Within ωB97M-V/SMD//B3LYP-D4 with 12 explicit outer waters, [Ru(C₄H₄O₆)(H₂O)₃] in aqueous solution (octahedral, singlet, ligand bound by 1 alcohol OH and 2 carboxyl O, protonated at alcohol O and coordinated alcohol O; ligand, in any protonation state: L-tartrate) (remark: a structure keeps a stray imaginary mode) is found to have a total IAO charge on the outer water molecules of 0.21 e.
[In(C₂H₄N₄)(H₂O)₅]³⁺ dissolved in water (octahedral, singlet, ligand bound by 1 ring N, protonated at ring N; ligand, in any protonation state: 3-amino-1,2,4-triazole) was studied in ωB97M-V/SMD//B3LYP-D4 with 12 explicit outer waters, where its total IAO charge on the outer water molecules equals 0.85 e.
aqueous-phase [Cu(C₃H₃NS)(H₂O)₃]+ (tetrahedral, singlet, ligand bound by 1 ring N; ligand, in any protonation state: thiazole) was studied in ωB97M-V/SMD//B3LYP-D4 with 12 explicit outer waters, where its total IAO charge on the outer water molecules equals 0.22 e.
[NbF₇]²⁻ in aqueous solution (capped trigonal prismatic, singlet) was studied in ωB97M-V/SMD//B3LYP-D4 with 12 explicit outer waters, where its total IAO charge on the outer water molecules equals -0.33 e.
[Zr(C₃H₂O₄)(OH)₃(H₂O)]− in water (octahedral, singlet, ligand bound by 2 carboxyl O; ligand, in any protonation state: malonate) was studied in ωB97M-V/SMD//B3LYP-D4 with 12 explicit outer waters, where its total IAO charge on the outer water molecules equals -0.14 e.
aqueous-phase [Ce(SO₄)(H₂O)₇]+ (dodecahedral, doublet, ligand bound by 1 sulfuryl O; ligand, in any protonation state: sulfate) was studied in ωB97M-V/SMD//B3LYP-D4 with 12 explicit outer waters, where its total IAO charge on the outer water molecules equals 0.34 e.
Within ωB97M-V/SMD//B3LYP-D4 with 12 explicit outer waters, [AuCl₃(OH)]− in water (square planar, singlet) is found to have a total IAO charge on the outer water molecules of -0.20 e.
Within ωB97M-V/SMD//B3LYP-D4 with 12 explicit outer waters, aqueous-phase [MoCl₂(H₂O)₄]+ (octahedral, quartet) is found to have a total IAO charge on the outer water molecules of 0.53 e.
Within ωB97M-V/SMD//B3LYP-D4 with 12 explicit outer waters, Zn(NH₃)₂(H₂O)₄²⁺ (aq) (octahedral, singlet) is found to have a total IAO charge on the outer water molecules of 0.36 e.
Within ωB97M-V/SMD//B3LYP-D4 with 12 explicit outer waters, aqueous [Au(C3H4N2)(OH)(H2O)2]²⁺ (square planar, singlet, ligand bound by 1 ring N, protonated at ring N; ligand, in any protonation state: pyrazole) is found to have a total IAO charge on the outer water molecules of 0.56 e.
[In(NH₂OH)₂(H₂O)₄]³⁺ dissolved in water (octahedral, singlet, ligand bound by 2 O on N, protonated at amine N ×2; ligand, in any protonation state: hydroxylamine) was studied in ωB97M-V/SMD//B3LYP-D4 with 12 explicit outer waters, where its total IAO charge on the outer water molecules equals 0.78 e.
[MoCl₃(OH)₂(H₂O)]− in water (octahedral, triplet) was studied in ωB97M-V/SMD//B3LYP-D4 with 12 explicit outer waters, where its total IAO charge on the outer water molecules equals -0.11 e.
[MoCl₄(H₂O)₂]− in water (octahedral, quartet) was studied in ωB97M-V/SMD//B3LYP-D4 with 12 explicit outer waters, where its total IAO charge on the outer water molecules equals 0.03 e.
Within ωB97M-V/SMD//B3LYP-D4 with 12 explicit outer waters, [Hf(H₃SiO₄)(OH)₄(H₂O)]− in water (octahedral, singlet, ligand bound by 1 O, protonated at O ×3; ligand, in any protonation state: silicate) is found to have a total IAO charge on the outer water molecules of -0.26 e.
Within ωB97M-V/SMD//B3LYP-D4 with 12 explicit outer waters, [MoO₂(C₆H₄O₂)(OH)(H₂O)]− in water (octahedral, singlet, ligand bound by 2 phenolic O; ligand, in any protonation state: catecholate) is found to have a total IAO charge on the outer water molecules of -0.14 e.
Within ωB97M-V/SMD//B3LYP-D4 with 12 explicit outer waters, aqueous-phase [Fe(C₆H₄O₂)(H₂O)₄]+ (octahedral, sextet, ligand bound by 2 phenolic O; ligand, in any protonation state: catecholate) (remark: a ligand is largely a radical, so the oxidation state is only formal) is found to have a total IAO charge on the outer water molecules of 0.28 e.
the [Cu(SO₄)₂]³⁻ trianion in the aqueous phase (linear, singlet, ligand bound by 2 sulfuryl O; ligand, in any protonation state: sulfate) was studied in ωB97M-V/SMD//B3LYP-D4 with 12 explicit outer waters, where its total IAO charge on the outer water molecules equals -0.70 e.
[MoCl₃(OH)(H₂O)₂]− in water (octahedral, quartet) was studied in ωB97M-V/SMD//B3LYP-D4 with 12 explicit outer waters, where its total IAO charge on the outer water molecules equals -0.06 e.
Within ωB97M-V/SMD//B3LYP-D4 with 12 explicit outer waters, aqueous-phase [ZnBr(H₂O)₅]+ (octahedral, singlet) is found to have a total IAO charge on the outer water molecules of 0.38 e.
[In(C₂H₃N)(H₂O)₅]³⁺ dissolved in water (octahedral, singlet, ligand bound by 1 N; ligand, in any protonation state: acetonitrile) was studied in ωB97M-V/SMD//B3LYP-D4 with 12 explicit outer waters, where its total IAO charge on the outer water molecules equals 0.82 e.
Within ωB97M-V/SMD//B3LYP-D4 with 12 explicit outer waters, aqueous [SnCl3(OH)]²⁻ (seesaw, singlet) (remark: a species often fell apart among outer waters) is found to have a total IAO charge on the outer water molecules of -0.53 e.
aqueous [Ca(C2H4O7P2)(H2O)4]²⁻ (octahedral, singlet, ligand bound by 2 phosphoryl O, protonated at alcohol O; ligand, in any protonation state: 1-hydroxyethane-1,1-diphosphonate) was studied in ωB97M-V/SMD//B3LYP-D4 with 12 explicit outer waters, where its total IAO charge on the outer water molecules equals -0.64 e.
aqueous [PbCl4]²⁻ (seesaw, singlet) was studied in ωB97M-V/SMD//B3LYP-D4 with 12 explicit outer waters (remark: a species may have a lower form), where its total IAO charge on the outer water molecules equals -0.45 e.
Within ωB97M-V/SMD//B3LYP-D4 with 12 explicit outer waters, [Cu(SO₄)(OH)(H₂O)₄]− in water (octahedral, doublet, ligand bound by 1 sulfuryl O; ligand, in any protonation state: sulfate) is found to have a total IAO charge on the outer water molecules of -0.20 e.
Within ωB97M-V/SMD//B3LYP-D4 with 12 explicit outer waters, aqueous-phase [Zn(C₃H₄N₂)(OH)(H₂O)₃]+ (trigonal bipyramidal, singlet, ligand bound by 1 ring N, protonated at ring N; ligand, in any protonation state: imidazole) is found to have a total IAO charge on the outer water molecules of 0.17 e.
Within ωB97M-V/SMD//B3LYP-D4 with 12 explicit outer waters, [Ir(NH₃)(H₂O)₅]³⁺ dissolved in water (octahedral, singlet) is found to have a total IAO charge on the outer water molecules of 0.88 e.
Within ωB97M-V/SMD//B3LYP-D4 with 12 explicit outer waters, aqueous [TiO(H3PO4)(H2O)4]²⁺ (octahedral, singlet, ligand bound by 1 phosphoryl O, protonated at phosphoryl O ×3; ligand, in any protonation state: phosphate) is found to have a total IAO charge on the outer water molecules of 0.88 e.
Within ωB97M-V/SMD//B3LYP-D4 with 12 explicit outer waters, [TiOF₂(OH)₂]²⁻ in aqueous solution (square pyramidal, singlet) is found to have a total IAO charge on the outer water molecules of -0.65 e.
[NbOF(OH)₄]²⁻ in aqueous solution (octahedral, singlet) was studied in ωB97M-V/SMD//B3LYP-D4 with 12 explicit outer waters, where its total IAO charge on the outer water molecules equals -0.57 e.
aqueous-phase [Co(SO₄)(H₂O)₅]+ (octahedral, singlet, ligand bound by 1 sulfuryl O; ligand, in any protonation state: sulfate) was studied in ωB97M-V/SMD//B3LYP-D4 with 12 explicit outer waters, where its total IAO charge on the outer water molecules equals 0.57 e.
[WO₂(C₃H₂O₄)(OH)(H₂O)]− in water (octahedral, singlet, ligand bound by 2 carboxyl O; ligand, in any protonation state: malonate) was studied in ωB97M-V/SMD//B3LYP-D4 with 12 explicit outer waters, where its total IAO charge on the outer water molecules equals -0.10 e.
[RuO(O₂)(OH)₂(H₂O)] in aqueous solution (trigonal bipyramidal, triplet, ligand bound by 1 O; ligand, in any protonation state: peroxide) was studied in ωB97M-V/SMD//B3LYP-D4 with 12 explicit outer waters (remark: a ligand is largely a radical, so the oxidation state is only formal), where its total IAO charge on the outer water molecules equals 0.26 e.